Crystal, Case, Functional, Remark, Result
hydroxylated hexagonal La2O3(0001) with 10.0 × 10¹⁴ OH per cm², "band of the bend of OH bonded to three La (the 3rd highest in wavenumber of 6 such; one mode per cell), cell covering 1.2 square nanometres", rev-vdW-DF2, such values missed their lab check in r2SCAN+rVV10; one of several forms of this termination, harmonic wavenumber 738 cm-1
planar-constrained hexagonal h-AlN with 25% of the cations replaced by Ca and 25% by Ti, "fully relaxed, single Al24Ca12Ti12N48 SQS", PBEsol, not checked against measurements, lattice constant a 3.509 Å; lattice constant c 4.362 Å
Si–O bond cleavage in Si(OH)2F-OSiH3 (a cluster model of SiO2) by HF together with H3O⁺ in aqueous solution, associative route in 1 M pre-associated etchant with 3 extra explicit solvent waters, LC-ωPBE-D3(BJ)/SMD//B3LYP-D4, this method missed its lab check, "Gibbs energy barrier at 25 °C (largest rise from the reactants or any minimum reached first) 59.1 kJ/mol; log10 of the Eyring rate per bond in s⁻¹ (25 °C, 1 mol/L of preassociated etchant) 2.4"
underdense amorphous InGaZnO4 of density 5.24 g/cm³, "O atom (bonded to 3 In and 1 Zn; 3.48 Å from the defect) at interstitial H (charge -1; as a hydroxyl; nearest metals Zn at 2.4 Å, Ga at 2.6 Å, In at 2.6 Å, In at 2.7 Å and Ga at 2.9 Å)", HSE06 on r2SCAN geometries, "such values missed their lab check; a learned potential made the glass; metals trap two of the electrons, and in HSE06 such forms are almost never as stable as charge +1", quadrupole coupling C_Q of ¹⁷O 3.92 MHz
rutile TiO2, "(110) film strained 50% of the way to the lattice of IrO2, space group Cmm2", r2SCAN+rVV10, not checked against measurements, computed band gap 2.32 eV
wurtzite-structure AlN with 25% of its cation sites occupied by Yb, "stress-free, one Al36Yb12N48 SQS, homogeneous ferroelectric reversal along the path through the layered-hexagonal nonpolar reference", r2SCAN, not checked against measurements, "switching barrier 213.3 meV per formula unit; energy of the reversed state relative to the start, with the dopants left in place 8.6 meV per formula unit; spontaneous polarization (half the charge switched along c) 114.0 μC/cm²"
β-Ga2O3 (C2/m) with substitutional Ce_Ga at a concentration of 1.6×10²¹ cm⁻³ (4.17% of Ga sites), "uncharged dopants in a regular array, each next to 6 oxygen atoms, r2SCAN lattice as before doping, mirror-only site symmetry, SOC ignored", LAK on r2SCAN geometries, "not checked against measurements; dopant states pin the Fermi level, so the carrier count is an estimate", shift of the valence band edge on doping (aligned at the host's cores) -0.028 eV; spectral weight kept by the valence band edge 82 %; share of the valence band edge on Ce 0.7 %; spin splitting of the valence band edge (minority minus majority) 0.002 eV; shift of the conduction band edge on doping (aligned at the host's cores) 0.161 eV; spectral weight kept by the conduction band edge 89 %
substitutional O impurity at a lattice site 2.3 Å beneath the (111) surface of Pd, O shifts off the site during geometry optimization, r2SCAN+rVV10 on rescaled rev-vdW-DF2 geometries, the same calculation in rev-vdW-DF2 missed its lab check on pure metals, "substitution energy (O taken from gaseous H2O minus H2, Pd returned to solid Pd) 3.13 eV; segregation energy (from the like site 4.5 Å deep, negative if this site is favored) -0.20 eV"
an adlayer of OH on Si-terminated IrSi(011) (axes b < a < c), 1.57 nm² cell, r2SCAN+rVV10//rev-vdW-DF2, "not checked against measurements; the surface itself rearranges; at best metastable in rev-vdW-DF2; lies above a mixture of thinner and denser layers in rev-vdW-DF2; may be far too high, as forms that rebuild the surface were set aside", "mean formation energy per adsorbate (7.6 per nm², against H2O(g) and H2(g)) -0.99 eV"
the reaction Ni(CH2CHCH2)2* → Ni(CH2CHCH2)(CH2CHCH)* + H* on Al/Ni-terminated NiAl(110), -, r2SCAN+rVV10//rev-vdW-DF2, this method puts whole depositions too far uphill, reaction energy (each species adsorbed separately) -0.69 eV
Si(CH3)(OCH(CH2N(CH3)2)(CH3)) adsorbed on Ni(111), -, rev-vdW-DF2, -, longest C-N bond length within the adsorbate 1.50 Å
dissociation of adsorbed CH3C(C)CCCH3 into 2 adsorbed CH3CC on Ru(10-11), -, RPBE//rev-vdW-DF2, -, activation barrier from the adsorbed reactant 0.84 eV